Computed values

monoclinic zirconia (P2_1/c, #14), point defect Mo_Zr, charge -1, spin 3/2, about C1 symmetry, nucleus: O with 2 Zr at 2.04 to 2.08 Å and 1 Mo at 2.06 Å, 2.06 Å from the atom with the most spin by HSE06 hybrid DFT (remark: the sign means little, as η is near 1) -> quadrupole coupling eQVzz/h of ¹⁷O -1.39 MHz, field-gradient asymmetry η 0.93
NO adsorbed on Ru(0001) precovered with 1.3 hfac per nm², 1.59 nm² cell, hfac: hexafluoroacetylacetonate by rev-vdW-DF2 -> net Bader charge on the adsorbate -0.65 e, work function change on adsorption 0.15 eV, highest harmonic wavenumber of the adsorbate 1398 cm-1
the gas-phase protolysis RhCl3 + CH3C(O)OH → Rh(CH3C(O)O)Cl2 + HCl by r2SCAN-D4//ωB97X-D3(BJ) (remark: the same calculation in ωB97M-V missed its lab check on transition metals' reaction enthalpies; a ground state's spin is unsure) -> reaction enthalpy at 298 K -59.9 kJ/mol
a-Ga-Zn-O (cation ratio Ga:Zn = 1:5), Zn atom (bonded to 4 O at 1.96 to 2.02 Å), defect-free, melt-quenched sample 7 by LAK on r2SCAN geometries (remark: such values missed their lab check; a learned potential made the glass) -> quadrupole coupling C_Q of ⁶⁷Zn 29.0 MHz
amorphous In-Ga-Zn-O (In:Ga:Zn = 4:1:1), Zn atom (neighbours O at 1.86, 1.91, 2.01 and 2.17 Å; nearest metal In at 3.10 Å; 3.87 Å from the defect) at interstitial H (charge +1; as a hydroxyl; nearest metals Ga at 2.7 Å, Ga at 2.7 Å, In at 2.8 Å, In at 2.8 Å and In at 3.0 Å) by r2SCAN meta-GGA (remark: not checked against measurements; a learned potential made the glass; without the cell's charged background, about 0.2 eV higher per unit of positive charge; with the core hole its sign may differ) -> initial-state Zn 1s binding-energy shift (relative to its element's mean in the defect-free film) -0.43 eV, initial-state Zn 1s binding-energy shift (relative to the same atom without the defect) -0.42 eV
Ge vacancy near the HfO2/Ge(001) interface, 0.5 Å into the Ge from interface 1, the upper (001) face of Ge against HfO2, at a site bonded to 2 Ge + 2 O by HSE06 hybrid DFT (remark: one site in one model) -> net spin moment (charge state -3) 1 μB, shortest distance across the vacancy, O-Ge (charge state -3) 1.85 Å, largest Hirshfeld spin of one atom, on Ge (charge state -3) 0.17 μB
SiI3OCH3* dissociation into SiI2OCH3* and I* on Si-terminated NbSi2(10-12) with 11.7 preadsorbed O atoms per nm², 1.53 nm² surface supercell by harmonic transition-state theory on r2SCAN+rVV10//rev-vdW-DF2 (remark: the same calculation in rev-vdW-DF2 missed its lab check on clean surfaces' barriers; the surface itself rearranges; the layer has a lower arrangement that the search missed; the layer rearranges into a higher form than its reference, and a lower one may exist; may include a further rebuilding of the surface) -> log10 of the forward rate constant in s⁻¹ (200 °C) 4.0, log10 of the forward rate constant in s⁻¹ (300 °C) 5.5, log10 of the forward rate constant in s⁻¹ (400 °C) 6.6
pristine β-Ga2O3(010), etch step *GaBr2 + HBr(g) → *GaBr2-Br + H (on 1 O) (HBr splitting its H-Br bond; once the site has reacted with 2 HBr), 1.37 nm² supercell by HSE06-D3(BJ)//r2SCAN+rVV10 (remark: not checked against measurements; the surface is metastable, as it has a lower form) -> adsorption energy before reaction (negative if bound) -0.41 eV
ion-pair process e⁻ + Fe(CO)3(OH2) → [Fe(CO)3]⁻ + [H2O]⁺ + e⁻ (gas phase) by CCSD(T)//ωB97X-D3(BJ) (remark: not checked against measurements; some of this molecule's thresholds have a large triples correction; spin-contaminated; a ground state's spin is unsure) -> thermochemical threshold energy at 0 K 11.69 eV
tetragonal Ta4N3 (I4/mmm, #139), point defect Au_Ta, vacancy-ordered rock-salt structure, lowest-energy inequivalent site by RPBE on r2SCAN geometries (remark: not checked against measurements) -> solution energy (against bulk Au and bulk Ta) 2.97 eV
P substituting for Mo at the metastable form of the coincidence interface of tetragonal MoSi2(110) with O-terminated α-quartz SiO2(0001), substituting for Mo 1.7 Å from the interface plane, one solute atom per 1.59 nm², matched at 9:7 surface cells, rotated by 19°, SiO2 strained by 4.4% and 4% by r2SCAN meta-GGA (remark: not checked against measurements; an idealized interface, with no sites tried inside the SiO2; the partner has distorted; the clean interface may be only metastable; the host has moments that may be an artifact) -> segregation energy from a substitutional site in bulk MoSi2 (negative if bound) -7.07 eV
amorphous In-Ga-Zn oxide (In:Ga:Zn = 2:1:1), O atom (bonded to 2 In, 1 Ga and 1 Zn; 2.75 Å from the defect) at an O vacancy holding one H (charge -1; as H on metal; the missing O was bonded to 1 In and 2 Ga; nearest metals Ga at 1.9 Å, Ga at 2.0 Å, In at 2.3 Å, In at 3.0 Å and Zn at 3.5 Å) by r2SCAN meta-GGA (remark: such values missed their lab check; a learned potential made the glass; it may ionize in a larger cell; metals trap two of the electrons, and in HSE06 such forms are almost never as stable as charge +1) -> quadrupole coupling C_Q of ¹⁷O -3.23 MHz, field-gradient asymmetry η 0.56
hydroxyl-terminated α-Al2O3(0001) at a bridging OH coverage of 15.3 nm⁻², O atom (in C4H10AlO4; bonded to 2 O) of the adsorbed product of the step O-AlMe(OiPr)* + O3 → O-Al(OiPr)(OOOMe)* (earlier: AlMe2(OiPr) monomer binds at O-H and loses Me as CH4), adsorbed at a surface density of 0.73 × 10¹⁴ per cm² by r2SCAN ΔSCF on r2SCAN+rVV10 geometries (remark: its lab check passed, but had no case like this; the product may have lower forms; less sure, as electrons probably drifted into a level that the hole pulls down) -> core-level O 1s binding energy (from the vacuum level of the adsorbate-free surface, calibrated to one measured line) 538.70 eV, core-level O 1s binding-energy shift (relative to the substrate's own line) 4.46 eV, final-state (screening) part of the O 1s shift (relative to the substrate's own line) 0.17 eV
Na/Cu(111) (single adatom) by transition-state theory on r2SCAN+rVV10 (remark: this method missed its lab check on barriers; a barrier under about 0.01 eV isn't resolved; only a scale, as the barrier is under 3 kT) -> rate per path of hopping in the easiest direction (25 °C) 7e+11 s⁻¹, rate per path of hopping in the easiest direction (100 °C) 7.3e+11 s⁻¹, rate per path of hopping in the easiest direction (250 °C) 7.7e+11 s⁻¹, rate per path of hopping in the easiest direction (400 °C) 8e+11 s⁻¹
monoclinic Al7BN8 (Cm, #8), point defect Ta_i, alloy with ordered site occupancies by G0W0 from r2SCAN + r2SCAN relaxation energies (remark: a lower state may be missing; spin-orbit coupling matters here, and is left out; less sure for a partly filled d or f shell; a charge may not be stable; the carriers may be the host's own; the host's gap may be too narrow; not converged with the cell's size; not checked against measurements) -> transition level above valence band (-1/-2) 5.47 eV
Ge(100)-(2×1), with one Cl on each dimer atom, one impact of a neutral 50 eV Ar atom, incident along the normal, aimed at a point 0.1 Å from the middle of the widest gap between the top atoms, on a line that passes 0.09 Å from Ge 2.6 Å below the top and 1.91 Å from Ge 4.0 Å below the top, slab at 0 K, depths below the host's highest atom, negative above it by r2SCAN molecular dynamics (remark: one trajectory, not a mean) -> gain in potential energy (at 216.4 fs) 13.05 eV, gain in potential energy (at 342.4 fs) 12.33 eV
hexagonal La2O3 (P-3m1), Sn on La's site, charge 0, spin 1/2, about C3v symmetry, nucleus: Sn with 4 O at 2.09 to 2.10 Å, part of the defect and with the most spin by HSE06 hybrid DFT (remark: this charge is never the stable one; the isotropic part lacks core polarization) -> isotropic ¹¹⁹Sn hyperfine coupling a -13449 MHz, axial ¹¹⁹Sn hyperfine coupling b (A∥ = a + 2b) -216 MHz
initially bare Al(110), then modified (added F: 17.8 per nm²), recoil ejection of F from the surface, kick along the outward normal to the F atom, which has 2 F-Al bonds to the surface and is outermost, 0.90 nm² cell at 0 K, one trajectory after a recoil of 10.02 eV by r2SCAN molecular dynamics (remark: the fragment may still share charge with the slab where its flight was stopped) -> kinetic energy of the F along the normal (at 5.48 fs) 8.55 eV, kinetic energy of the F along the normal (at 11.65 fs) 6.24 eV, kinetic energy of the F along the normal (at 17.64 fs) 4.67 eV, kinetic energy of the F along the normal (at 26.08 fs) 3.32 eV, kinetic energy of the F along the normal (at 36.04 fs) 2.41 eV, kinetic energy of the F along the normal (at 45.6 fs) 1.91 eV
CO2 on the pristine bixbyite Y2O3 (111) surface, 0.52 intact molecules per nm² by ωB97M-V//r2SCAN+rVV10 -> adsorption energy (negative if bound) -1.75 eV
Al(CH3CH(CH2)CH3)3 adsorbed on Al-terminated θ-CuAl2(001) precovered with 1.1 iPr-amd per nm², 1.83 nm² cell, iPr-amd: N,N'-diisopropylacetamidinate by RPBE//rev-vdW-DF2 (remark: the same calculation in rev-vdW-DF2 missed its lab check on clean surfaces; an adsorbed state may be short-lived) -> adsorption energy (negative if bound) 1.53 eV
aqueous-phase oxidation of Si(OH)3-Ge(SiH3)3 (a model cluster for SiGe) with H2O2 at the Si-Ge bond, 3 additional explicit waters, etchant concentration 1 mol L⁻¹, via a stepwise oxidation mechanism, not the lowest route located by r2SCAN-D4/SMD//B3LYP-D4 (remark: this method missed its lab check; ωB97M-V's barriers for Ge and SiGe are far above those from measured etch rates) -> Gibbs energy barrier at 25 °C (largest rise from the reactants or any minimum reached first) 59.8 kJ/mol
amorphous In2O3, O atom (bonded to 4 In; 2.83 Å from the defect) at an O vacancy (charge 0; the missing O was bonded to 4 In; nearest metals In at 2.0 Å, In at 2.1 Å, In at 2.3 Å, In at 2.8 Å and In at 3.4 Å) by r2SCAN meta-GGA (remark: not checked against measurements; a learned potential made the glass; the structure isn't a minimum in HSE06; it may ionize in a larger cell; with the core hole its sign may differ) -> initial-state O 1s binding-energy shift (relative to its element's mean in the defect-free film) 0.11 eV, initial-state O 1s binding-energy shift (relative to the same atom without the defect) 0.25 eV
amorphous In-Ga-Zn oxide (In:Ga:Zn = 3:2:1), Zn atom (bonded to 4 O; 3.36 Å from the defect) at interstitial H (charge +1; as a hydroxyl; nearest metals Ga at 2.2 Å, Ga at 2.4 Å, Zn at 2.5 Å, In at 3.0 Å and In at 3.0 Å) by r2SCAN meta-GGA (remark: not checked against measurements; a learned potential made the glass; without the cell's charged background, about 0.2 eV higher per unit of positive charge; with the core hole its sign may differ) -> initial-state Zn 1s binding-energy shift (relative to its element's mean in the defect-free film) 0.25 eV, initial-state Zn 1s binding-energy shift (relative to the same atom without the defect) 0.12 eV
amorphous In-Ga-Zn-O (In:Ga:Zn = 1:3:2), interstitial H (charge -1) by r2SCAN meta-GGA (remark: not checked against measurements; a learned potential made the glass; without the cell's charged background, about 0.2 eV higher per unit of positive charge; with the core hole its sign may differ; some sites aren't minima in HSE06; some sites include a lasting rearrangement of the glass; most sites probably have a lower form) -> initial-state O 1s binding-energy shift (averaged over the O within 4 Å of the defect, relative to the same atoms without it, mean over 31 sites) -0.12 eV, initial-state O 1s binding-energy shift (averaged over the O within 4 Å of the defect, relative to the same atoms without it, lowest of 31 sites) -0.30 eV, initial-state O 1s binding-energy shift (averaged over the O within 4 Å of the defect, relative to the same atoms without it, highest of 31 sites) 0.03 eV
amorphous In-Ga-Zn-O (In:Ga:Zn = 5:1:6), O atom (bonded to 2 In and 1 Zn; to 3 In and 1 Zn without the defect; 2.94 Å from the defect) at an O vacancy holding one H (charge +1; as H on metal; the missing O was bonded to 1 In and 2 Zn; nearest metals Zn at 1.9 Å, Zn at 2.0 Å, In at 2.3 Å, Zn at 2.8 Å and Zn at 3.1 Å) by r2SCAN meta-GGA (remark: not checked against measurements; a learned potential made the glass; includes a lasting rearrangement of the glass; without the cell's charged background, about 0.2 eV higher per unit of positive charge; with the core hole its sign may differ) -> initial-state O 1s binding-energy shift (relative to its element's mean in the defect-free film) -0.13 eV, initial-state O 1s binding-energy shift (relative to the same atom without the defect) -0.21 eV
cubic gallium arsenide, point defect Ta_Ga, spin magnetic moments of 1 and 2 μB in charge states +1 and 0, respectively by DD-r2SCAN -> transition level above valence band (+1/0) 0.51 eV, transition level below conduction band (+1/0) 0.84 eV
Si vacancy with added 3 H near the interface of SiO2 on 4H-SiC(11-20), interface 1, 2.3 Å inside the 4H-SiC by TASK (remark: one site in one model; one charge is only metastable; the same calculation in HSE06 missed its lab check) -> transition level above valence band of 4H-SiC (+1/0) -0.87 eV
a-Ga-Zn-O (cation ratio Ga:Zn = 2:1), Ga atom (neighbours O at 1.83, 1.84 and 1.87 Å; nearest metal Ga at 2.71 Å; 1.72 Å from the defect) with the most spin in its sphere at an O vacancy (charge +1; the missing O was bonded to 2 Ga and 1 Zn; nearest metals Ga at 1.7 Å, Ga at 1.7 Å, Zn at 2.1 Å, Zn at 3.6 Å and Zn at 3.8 Å) by HSE06 on r2SCAN geometries (remark: a learned potential made the glass; this form is never the stable one in HSE06) -> net s spin on the atom (in its PAW sphere) 0.066 electrons, net p spin on the atom (in its PAW sphere) 0.093 electrons, net d spin on the atom (in its PAW sphere) 0.008 electrons
layered hexagonal (held flat) ZnO with Zr on 2.08% of the cation sites and compensating vacancies on 2.08% of the cation sites, stress-free, one quasi-random Zn46ZrO48 cell by HSE06 on r2SCAN+rVV10 geometries (remark: not checked against measurements) -> energy relative to the wurtzite phase 101.7 meV per formula unit
aqueous conversion of [Cu(C6H18N4)(H2O)]²⁺ (square pyramidal, doublet, ligand bound by 4 amine N) to [Cu(C6H18N4)]²⁺ (square planar, doublet, ligand bound by 4 amine N), balanced by liquid water; ligand, in any protonation state: triethylenetetramine by r2SCAN-D4/SMD//B3LYP-D4 with no outer waters (remark: not checked against measurements) -> standard Gibbs energy change at 25 °C 5.2 kJ/mol
bare anatase TiO2(101), O atom (bonded to C, and to Ti of the surface) of intact adsorbed acetone, coverage 0.86 per nm² by r2SCAN ΔSCF on r2SCAN+rVV10 geometries -> core-level O 1s binding energy (from the vacuum level of the adsorbate-free surface, calibrated to one measured line) 538.27 eV, core-level O 1s binding-energy shift (relative to the substrate's own line) 2.68 eV, initial-state part of the O 1s shift (relative to the substrate's own line) 1.02 eV, final-state (screening) part of the O 1s shift (relative to the substrate's own line) 1.66 eV
Ag atom inserted into amorphous Ru50Zr50, inserted into the largest voids, then relaxed, average over sites by PBEsol on r2SCAN geometries (remark: the same calculation in r2SCAN missed its lab check; a learned potential made the glass; single hops understate the barrier to diffusion) -> barrier of the easiest single hop 1.12 eV